Task: estimate the DD-r²SCAN result for Fe$_{i}$ in α-Al$_2$O$_3$ (spin-polarized, total moment 1 μB at charge state -1 and 2 μB at charge state -2) (remark: one charge is never the lowest (negative U); the spin is unsure; a lower electronic state was found; one vibration describes it poorly; from an extrapolated curve; such values missed their lab check).
Answer: Huang–Rhys factor in charge state -2, starting from the geometry of charge state -1 58

Task: estimate the DFT (r2SCAN) result for interstitial O in monoclinic ZrO2 in P21/c (net spin 0 μB at charge 0 and 1 μB at charge -1) (remark: a lower electronic state was found; one charge is never the lowest (negative U); one vibration describes it poorly; such values missed their lab check).
Answer: Huang–Rhys factor in charge state 0, starting from the geometry of charge state -1 55, effective phonon energy ħΩ in charge state 0, along the 0/-1 configuration coordinate 38 meV and effective phonon energy ħΩ in charge state -1, along the 0/-1 configuration coordinate 28 meV

Task: estimate the DFT (r2SCAN) result for C$_{La}$ in hexagonal La$_2$O$_3$ in P$\bar{3}$m1, no. 164 (net magnetization 1 μB (q = 0), 0 μB (q = -1), metastable geometry for q = 0) (remark: it has rearranged away from the named sites; one charge is never the lowest (negative U); one vibration describes it poorly; such values missed their lab check).
Answer: Huang–Rhys factor in charge state 0, starting from the geometry of charge state -1 45, effective phonon energy ħΩ in charge state 0, along the 0/-1 configuration coordinate 33 meV, Huang–Rhys factor in charge state -1, starting from the geometry of charge state 0 37 and effective phonon energy ħΩ in charge state -1, along the 0/-1 configuration coordinate 47 meV

Task: estimate the hybrid DFT (HSE06) result for the V$_{Zr}$–V$_{O}$ center in HfZrO$_4$ in Pc, no. 7 (O site, CN = 2 Hf + 2 Zr, ⟨d⟩ = 2.19 Å, M = 0 μB (q = +2) and 1 μB (q = +1), metastable geometry for q = +1) (remark: a lower electronic state was found; one vibration describes it poorly; such values missed their lab check).
Answer: Huang–Rhys factor in charge state +2, starting from the geometry of charge state +1 31, effective phonon energy ħΩ in charge state +2, along the +2/+1 configuration coordinate 80 meV and effective phonon energy ħΩ in charge state +1, along the +2/+1 configuration coordinate 32 meV

Q: What does DD-r²SCAN give for Te on O's site in wurtzite ZnO in P63mc (net spin 0 μB at charge +2 and 1 μB at charge +1) (remark: a lower electronic state was found; one vibration describes it poorly; such values missed their lab check)?
A: The Huang–Rhys factor in charge state +2, starting from the geometry of charge state +1 is 37, the effective phonon energy ħΩ in charge state +2, along the +2/+1 configuration coordinate is 36 meV, the Huang–Rhys factor in charge state +1, starting from the geometry of charge state +2 is 64 and the effective phonon energy ħΩ in charge state +1, along the +2/+1 configuration coordinate is 30 meV.

Task: estimate the DFT (r2SCAN) result for the V$_{Ga}$–N$_{O}$ center in monoclinic Ga$_2$O$_3$ (with the Ga site 4-coordinated by O (⟨d⟩ = 1.84 Å) and the O site 3-coordinated by Ga (⟨d⟩ = 1.87 Å), net spin moment 1 μ_B at q = +1, 2 μ_B at q = 0, q = +1 metastable) (remark: it has rearranged away from the named sites; the same atoms are lower as another defect; one charge is never the lowest (negative U); one vibration describes it poorly; such values missed their lab check).
Answer: Huang–Rhys factor in charge state +1, starting from the geometry of charge state 0 22, effective phonon energy ħΩ in charge state +1, along the +1/0 configuration coordinate 78 meV and effective phonon energy ħΩ in charge state 0, along the +1/0 configuration coordinate 46 meV

Q: What does HISS give for the V$_{O}$–C$_{O}$ center in α-quartz SiO$_2$ in P3$_2$21, no. 154 (net magnetization 1 μB (q = +3), 0 μB (q = +2), metastable geometry for q = +2) (remark: one charge is never the lowest (negative U); a lower electronic state was found; the pair isn't bound at some charges; an unsure charge correction; one vibration describes it poorly; such values missed their lab check)?
A: The Huang–Rhys factor in charge state +3, starting from the geometry of charge state +2 is 62, the effective phonon energy ħΩ in charge state +3, along the +3/+2 configuration coordinate is 38 meV, the Huang–Rhys factor in charge state +2, starting from the geometry of charge state +3 is 69, the effective phonon energy ħΩ in charge state +2, along the +3/+2 configuration coordinate is 27 meV and the full width at half maximum of the emission band at 0 K for electron capture at charge +3 is 0.53 eV.

Q: What does HISS give for N on O's site next to Si on Ga's site in InGaZnO4 in P2/m (with its cations ordered, on the O site with 2 Ga + 2 Zn neighbours at a mean 2.03 Å, net spin 0 μB at charge +2 and 1 μB at charge +1, in a metastable form at charge +2) (remark: a lower electronic state was found; one vibration describes it poorly; such values missed their lab check)?
A: The Huang–Rhys factor in charge state +2, starting from the geometry of charge state +1 is 33, the effective phonon energy ħΩ in charge state +2, along the +2/+1 configuration coordinate is 50 meV and the effective phonon energy ħΩ in charge state +1, along the +2/+1 configuration coordinate is 34 meV.

Task: estimate the DD-r²SCAN result for the Lu$_{Hf}$–Lu$_{Hf}$ center in monoclinic HfO$_2$ (net magnetization 0 μB (q = 0), 1 μB (q = -1), metastable geometry for q = -1) (remark: one charge is never the lowest (negative U); one vibration describes it poorly; from an extrapolated curve; such values missed their lab check).
Answer: Huang–Rhys factor in charge state 0, starting from the geometry of charge state -1 49

Q: What does hybrid DFT (HSE06) give for N on O's site in ZrSiO4 in I41/amd (net spin 1 μB at charge +4 and 2 μB at charge +3) (remark: it has rearranged away from the named sites; the same atoms are lower as another defect; one charge is never the lowest (negative U); one vibration describes it poorly; from an extrapolated curve; such values missed their lab check)?
A: The Huang–Rhys factor in charge state +4, starting from the geometry of charge state +3 is 62.

Q: What does HISS give for the Te$_{Si}$–As$_{Si}$ center in Si (spin-polarized, total moment 1 μB at charge state +2 and 0 μB at charge state +1) (remark: it has rearranged away from the named sites; the pair isn't bound at some charges; one vibration describes it poorly; such values missed their lab check)?
A: The Huang–Rhys factor in charge state +2, starting from the geometry of charge state +1 is 36, the effective phonon energy ħΩ in charge state +2, along the +2/+1 configuration coordinate is 13 meV, the Huang–Rhys factor in charge state +1, starting from the geometry of charge state +2 is 22, the effective phonon energy ħΩ in charge state +1, along the +2/+1 configuration coordinate is 13 meV and the full width at half maximum of the emission band at 0 K for electron capture at charge +2 is 0.08 eV.

Q: What does hybrid DFT (HSE06) give for the H$_{i}$–As$_{Si}$ center in 4H-SiC in P6$_3$mc, no. 186 (at the k site of the Si sublattice, magnetization 0 μB (charge state +2) and 1 μB (charge state +1), metastable geometry in charge state +2) (remark: one charge is never the lowest (negative U); the pair isn't bound at some charges; one vibration describes it poorly; from an extrapolated curve; such values missed their lab check)?
A: The Huang–Rhys factor in charge state +1, starting from the geometry of charge state +2 is 18.